ordered GeS0.5Te0.5 (Cm), ε_biax = -1.5% in the (100) plane / PW91 / energy difference ΔE with respect to the unstrained lattice 3.203 meV atom⁻¹ / ⟨σ∥⟩ (tension positive) -1.333 GPa
ruthenium diselenide (Pnnm) / GGA-PBE / calculated minimum direct band gap 1.103 eV
MoSeTe (P63mc), +0.5% biaxial strain in the (0001) plane / PBE+D3(BJ) (remark: doubtful) / ε(0) 17.6
HfSn2Se6 (P-3m1) / GGA-PBE (remark: doubtful: it includes the strain energy of another functional's geometry) / ΔHf -0.66 eV per atom
L10 iron platinum, at 20 GPa / GGA-PBE / intraband plasma frequency ωp (E ∥ c) 6.197 eV / direction-averaged ρλ 7.579 10⁻¹⁶ Ω m² / basal-plane ρλ 6.742 10⁻¹⁶ Ω m² / c-axis resistivity scaling figure of merit (ρ0λ) 10.08 10⁻¹⁶ Ω m²
SnCd3Zn2O6 (P3m1) / GGA-PBE / density of states N(E) averaged over approximately EF ± 0.4 eV 0.065 states/eV per atom
VSnS4 (Cmmm), at 6 GPa / GGA-PBEsol / d_max from Sn to its first coordination shell 2.507 Å / relative volume change -5.772 %
K3Cl2Br (P-3m1) / GGA-PBE (remark: without LO-TO splitting) / highest Γ-point phonon frequency 123 cm^-1
tetragonal lead titanate (P4mm), +3% equibiaxial strain in (001), other strain components zero / GW (G0W0@PBE) / calculated band gap Eg 3.30 eV
FeSeS (Pmn2_1), ε_biax = +1.2% in the (100) plane / PET-OMAD-S (machine-learned potential) / lowest zone-center optical phonon frequency (negative if imaginary) 157.3 cm^-1
ZrMoCN (R3m) / PW91 (remark: doubtful: it includes the strain energy of another functional's geometry) / ΔHf -0.89 eV per atom
ScBN2 (P3m1), at the lattice parameters of AlBN2 / DFT-LDA / calculated minimum direct band gap 1.618 eV
MgY2C2 (P-6m2) / PET-OMat-S (machine-learned potential) / stiffness matrix element C44 8.66 GPa / ν (Hill average) 0.376
CuMgS2 (P-4m2) / PET-OMat-S (machine-learned potential) / lowest zone-center optical phonon frequency (negative if imaginary) 99.79 cm^-1
NbReSSe3 (P3m1) / GGA-PBE / density of states N(E) averaged over approximately EF ± 0.2 eV 0.755 states/eV per atom
wurtzite aluminum phosphide / vdW-DF-cx / mean atomic volume 20.6 Å³ per atom